Calculated properties

Task: estimate the DFT-r2SCAN result for cubic Ge7C [No. 215] (remark: without LO-TO splitting).
Answer: highest optical phonon frequency at Γ 507 cm^-1